TaZn2Al (P4/mmm) was studied in DFT-LDA (remark: doubtful: it includes the strain energy of another functional's geometry), where its formation energy equals -0.19 eV/atom. Within DFT-LDA, AlPOSe3 (P1) (remark: doubtful: it includes the strain energy of another functional's geometry) is found to have a formation energy of -0.89 eV/atom.